Simulation summary

Task: estimate the DFT (PBEsol) result for the (11-20) surface of SnHgS2 in P-3m1 (5.4 Å film).
Answer: ionization potential 5.5 eV